[HSE06] Cd5ZnS2Se4 (Cm), neutral Cd vacancy (site 3 of 5), 36-atom cell, from the pure elements (remark: doubtful: it includes the strain energy of another functional's geometry): E_form = 4.73 eV
[PET-MAD-S 1.6 (machine-learned potential)] rhombohedral Ti₂TaNbC₃ (R3m), Nbᵢ⁰ defect, relative to the pure elements, supercell of 28 atoms (remark: doubtful): E_form = 5.34 eV
[MACE-MPA-0 (machine-learned potential)] tetragonal Ti₃Ta₂NbRu₆ (I4mm), Ta_{Ti}⁰ defect (site 2 of 3), relative to the pure elements, supercell of 24 atoms: E_form = 1.05 eV
[r2SCAN] tetragonal Ba₂Mg₄Sn₃Bi (P-4m2), v_{Sn}⁰ defect (5-fold site), relative to the pure elements, supercell of 30 atoms: E_form = 2.77 eV
[r2SCAN] monoclinic Ca₅CoO₆ (C2/m), v_{Ca}⁰ defect (site 1 of 3), relative to the pure elements, supercell of 36 atoms: E_form = 5.56 eV
[r2SCAN+D3(BJ)-ATM] rhombohedral Al₅As₂Sb₃ (R3m), v_{Al}⁰ defect (site 5 of 5), relative to the pure elements, supercell of 40 atoms (remark: doubtful): E_form = 2.85 eV
[WC] monoclinic LuH₂O₂Cl (P2₁/m), v_{Lu}⁰ defect, relative to the pure elements, supercell of 24 atoms (remark: doubtful: it includes the strain energy of another functional's geometry): E_form = 13.47 eV
[HSE06] hexagonal SrLaPt₂P₂ (P6₃/mmc), Oᵢ⁰ defect, relative to the pure elements, supercell of 36 atoms (remark: doubtful: it includes the strain energy of another functional's geometry): E_form = -2.64 eV
[r2SCAN] NiCuAl3 (P3m1), neutral Ni vacancy, 30-atom cell, from the pure elements: E_form = 2.29 eV
[PBEsol] orthorhombic Sn₂GeSi₅ (Cmm2), Si_{Ge}⁰ defect, relative to the pure elements, supercell of 32 atoms: E_form = 0.09 eV
[SCAN+rVV10] monoclinic CaLaAgSe₃ (P2₁/m), v_{Ca}⁰ defect, relative to the pure elements, supercell of 24 atoms (remark: doubtful: it includes the strain energy of another functional's geometry): E_form = 6.07 eV
[r2SCAN+SOC] Ti3Pt2Ga (P4/mmm), neutral Pt vacancy, 24-atom cell, from the pure elements: E_form = 3.25 eV
[PBEsol] triclinic HgZnTe₂ (P1), v_{Te}⁰ defect (site 5 of 6), relative to the pure elements, supercell of 24 atoms: E_form = 1.32 eV
[MACE-MPA-0 (machine-learned potential)] trigonal Ti₃Mn₈Al (P3m1), v_{Ti}⁰ defect (next to 1 Al, 12 Mn and 3 Ti), relative to the pure elements, supercell of 36 atoms: E_form = 3.91 eV
[vdW-DF-C09] La2Ir4ZnGe3 (P-4m2), neutral H interstitial, 30-atom cell, from the pure elements (remark: doubtful: it includes the strain energy of another functional's geometry): E_form = -0.06 eV
[r2SCAN+D3(BJ)] monoclinic Na₂YScSe₄ (P2/m), Y_{Na}⁰ defect (site 1 of 2), relative to the pure elements, supercell of 32 atoms: E_form = -0.33 eV
[BEEF-vdW] trigonal GaBAs₂ (P3m1), v_{Ga}⁰ defect (site 1 of 3), relative to the pure elements, supercell of 48 atoms (remark: doubtful): E_form = 1.30 eV
[LDA] trigonal YCo₂P₂ (P-3m1), v_{P}⁰ defect, relative to the pure elements, supercell of 30 atoms (remark: doubtful: it includes the strain energy of another functional's geometry): E_form = 4.81 eV
[PBEsol] MgBi4O8 (P-1), neutral Bi vacancy (site 1 of 3), 26-atom cell, from the pure elements: E_form = 5.68 eV
[rev-vdW-DF2] Hg2SO4 (P2/c), neutral Hg vacancy, 28-atom cell, from the pure elements: E_form = 2.16 eV
[r2SCAN+rVV10] orthorhombic Y₃ScO₆ (Cmc2₁), Sc_{Y}⁰ defect (6-fold site), relative to the pure elements, supercell of 40 atoms: E_form = 0.33 eV
[r2SCAN+rVV10] trigonal BaPdSbO₆ (P312), v_{O}⁰ defect, relative to the pure elements, supercell of 27 atoms: E_form = 0.66 eV
[r2SCAN+SOC] monoclinic Ag₂In₆Sn (Cm), Cᵢ⁰ defect, relative to the pure elements, supercell of 27 atoms: E_form = 2.51 eV
[MS1] Ge5S2SeTe2 (P1), neutral Ge vacancy (site 4 of 5), 50-atom cell, from the pure elements (remark: doubtful: it includes the strain energy of another functional's geometry): E_form = -0.37 eV